Computed values

monoclinic AuO in C2/c / GGA-PBEsol (remark: doubtful: it relaxed to a cell whose proportions differ from the given one's by over 8%) / density of states within about 0.4 eV of the Fermi level: 0.261 states/eV per atom
orthorhombic LaIrZn in Pnma, (010) surface plane, 8.3 Å thin film / r²SCAN+SOC / density of states within about 0.2 eV of the Fermi level: 0.408 states/eV per atom
triclinic TaNb5As2P4 in P1, neutral Ta monovacancy, 48-atom supercell / DFT-LDA / computed gap between filled and empty levels: 0.000 eV
triclinic AuCuSn3 in P-1 / vdW-DF-cx (remark: doubtful: it includes the strain energy of another functional's geometry) / formation energy: -0.10 eV per atom
tetragonal ordered Hf0.5Zr0.5IrSb in P-42m / HSE / volume: 21.3 Å³ per atom
Cu6AlSn in P-6m2 / r²SCAN / computed band gap: 0.00 eV
černýite (Cu2CdSnS4), Si dopant on a S site, substitution level 1/16 / HSE / computed gap between filled and empty levels: 0.000 eV
tetragonal YbRu2Si2 in I4/mmm, (100) surface plane, 8.3 Å thin film / HSE / density of states within about 0.2 eV of the Fermi level: 0.305 states/eV per atom
orthorhombic Al3B2P5 in Imm2 / HSE12 / computed band gap: 1.54 eV
stannite Cu2ZnGeTe4, Mn dopant on a Ge site, substitution level 1/4 / PET-OMat-S (machine-learned potential) / substitution energy: 0.09 eV
Zr4GeC2S in P-6m2, (11-20) surface, 8.4 Å film / WC / density of states within about 0.2 eV of the Fermi level: 0.498 states/eV per atom
tetragonal Ta2Mo3 in I4/mmm / r²SCAN / density of states within about 0.4 eV of the Fermi level: 0.542 states/eV per atom